DFT results

Within rev-vdW-DF2, the band of the Ge-Si stretch of SiH3 bonded to Ge (2 modes per cell) at the reacting site after the step Si2H6(g) → SiH3* + SiH3* (at the two atoms of one dimer (bare Ge and bare Ge)) on H/Si(001)-(2×1) (fully covered apart from the reacting sites) (simulation cell of 2.4 nm²) (remark: the product may have lower forms) is found to have a mean length of the stretching bonds of 2.388 Å.